Calculated properties

EuPd3 (Pm-3m), (111) surface, 9.5 Å film / HSEsol (remark: doubtful: it includes the strain energy of another functional's geometry) / surface energy: 1.14 J/m²
K2NaNbSe4 (I-42m, #121), (100) facet, 15.9 Å film / r2SCAN (remark: doubtful: the cells may differ in a second way, such as a distortion that only some of them made, so their differences needn't come from the stated change) / surface energy: 0.19 J/m²
Ru4Rh3 (P6_3/m, #176), (0001) facet, 8.5 Å film / HSE12 (remark: doubtful: it includes the strain energy of another functional's geometry) / surface energy: 2.71 J/m²
BaSrIn (F-43m, #216), (110) facet, 11.5 Å film / PBEsol / surface energy: 0.45 J/m²